Computed values

A Ca_Dy center in Dy₂O₃ (#206) (8a site at (0, 0, 0)) was studied in r2SCAN with HSE06 band edges (remark: further charges may be stable), where its zero-phonon line energy E_ZPL for capture of an electron by the defect with charge 0 equals 4.51 eV, its relaxation energy for electron capture in charge state 0 equals 1.01 eV, its average vibrational quantum for electron capture by a centre of charge 0 equals 46 meV, its lower bound on the Huang–Rhys factor S for electron capture in charge state 0 equals 22.2, its classical barrier height E_b for radiationless electron capture at defect charge 0 equals 3.02 eV and its peak photon energy emitted if electron capture by the 0 charge state is radiative equals 3.49 eV.